DFT results

SOGGA11 gives WMoNiAl (F-43m) (on the lattice of TaMoNiAl) a net magnetic moment of 0.0 μB/atom.
r²SCAN gives tetragonal FeCo3Sn8 (P422) (remark: doubtful: a missing or small moment may come from starting with too little spin, or none) a volume of 18 Å³/atom.
HSE06 gives trigonal CsScGeBr6 (P312) (at 1 GPa) a calculated band gap of 3.8 eV.
HSE06 gives wurtzite-stannite Cu2CdSiSe4 (-1% uniaxial strain along [100]) a calculated smallest direct gap of 1.607 eV, an energy relative to the unstrained cell of 0.497 meV/atom and a uniaxial stress, positive in tension of -0.700 GPa.